Calculated properties

hexagonal copper antimony ditelluride (CuSbTe2) in P6_3mc by HSE06 hybrid DFT → volume 28.4 Å³ per atom
orthorhombic lanthanum tungsten nitride (LaWN3) in Pna2_1, temperature: 300 by r2SCAN meta-GGA → lattice thermal conductivity in its best direction at 300 K by the Boltzmann equation in r2SCAN 5.92 W/(m K), mean lattice thermal conductivity with one isotope of each element at 300 K by the Boltzmann equation in r2SCAN 5.13 W/(m K), mean width of the phonons, as a share of their frequency, in r2SCAN at 300 K 1.9 %, share of the lattice thermal conductivity that is tunnelling between modes in r2SCAN at 300 K 10 %, share of the heat-carrying phonons' scattering that is by four-phonon collisions at 300 K by the Boltzmann equation in r2SCAN 5 %, free path beyond which half of the heat is carried at 300 K by the Boltzmann equation in r2SCAN 12.3 nm
tetragonal lead fluorobromide (PbBrF) in P4/nmm by HSE06 hybrid DFT → computed least direct gap 3.50 eV
tetragonal CaInN in P4/nmm by r2SCAN+rVV10 → density 5.19 g/cm³, energy above competing phases 5 meV/atom, cohesive energy 3.95 eV/atom, states at Fermi level 0.12 per eV per atom